Computed values

At the PET-OMAD-S (machine-learned potential) level, a sheet of ordered BiBr$_{1.5}$Cl$_{1.5}$ (remark: doubtful: the cell and its end members may not have kept one structure) shows a mixing energy relative to isostructural BiBr$_3$ and BiCl$_3$ sheets of 0.491 meV per atom.